Simulation summary

Formula; Symmetry; Theory; Result
Cr1 Ge1 O6 Pd1; P4_2nm; r²SCAN; "occupation n_4d per Pd atom 7.8; centroid of the occupied Pd 4d PDOS (E_VBM = 0) -4.31 eV; occupation n_3d per Cr atom 3.9; centroid of the occupied Cr 3d PDOS (E_VBM = 0) -3.15 eV; occupation n_4s per Ge atom 0.6; centroid of the occupied Ge 4s PDOS (E_VBM = 0) -8.45 eV"
C7H13BCl3NTi; P21; r²SCAN+rVV10; "occupation n_2p per B atom 1.7; centroid of the occupied B 2p PDOS (E_VBM = 0) -3.78 eV; occupation n_2p per C atom 3.1; centroid of the occupied C 2p PDOS (E_VBM = 0) -4.69 eV; occupation n_3p per Cl atom 5.4; centroid of the occupied Cl 3p PDOS (E_VBM = 0) -2.84 eV"
Cu1 Mo3 Na4 O12; P-1; r²SCAN+U; "occupation n_3d per Cu atom 9.1; centroid of the occupied Cu 3d PDOS (E_VBM = 0) -2.91 eV; occupation n_4d per Mo atom 3.4; centroid of the occupied Mo 4d PDOS (E_VBM = 0) -3.72 eV; occupation n_2p per O atom 4.9; centroid of the occupied O 2p PDOS (E_VBM = 0) -2.09 eV"
H8 O8 Sn1 Sr2; P2_1/c; r²SCAN+rVV10; "occupation n_1s per H atom 0.3; centroid of the occupied H 1s PDOS (E_VBM = 0) -4.84 eV"
Ba3MnPuS6; R-3c; r²SCAN+rVV10; "occupation n_5p per Ba atom 6.0; DOS-weighted average of E − E_F over occupied Ba 5p states -12.85 eV; occupation n_3d per Mn atom 5.3; DOS-weighted average of E − E_F over occupied Mn 3d states -3.19 eV; occupation n_6d per Pu atom 2.4; occupation n_5f per Pu atom 5.1"
Ac1 Ce1 Na2 Se4; P2/m; r²SCAN+rVV10; "occupation n_5d per Ce atom 1.7; occupation n_4f per Ce atom 1.2; centroid of the occupied Ce 4f PDOS (E_VBM = 0) -0.22 eV; occupation n_6d per Ac atom 1.8; occupation n_5f per Ac atom 0.4; centroid of the occupied Ac 5f PDOS (E_VBM = 0) -2.32 eV"
Re1 Si1 Ti1; P-62m; r²SCAN; "occupation n_3d per Ti atom 2.9; DOS-weighted average of E − E_F over occupied Ti 3d states -2.21 eV; occupation n_5d per Re atom 6.2; DOS-weighted average of E − E_F over occupied Re 5d states -2.64 eV; occupation n_3p per Si atom 3.0; DOS-weighted average of E − E_F over occupied Si 3p states -3.96 eV"
Ga1 Mn1 Nb1; Imma; r²SCAN; "occupation n_4p per Ga atom 2.5; DOS-weighted average of E − E_F over occupied Ga 4p states -3.60 eV"